With DFT (PBEsol), we obtain for Pt transport along the (10-11)/[1-210] symmetric tilt grain boundary in hexagonal close-packed Ru (remark: the same calculation in r2SCAN missed its lab check) an energy of the segregated solute minus that at its most stable site in bulk Ru of -0.06 eV.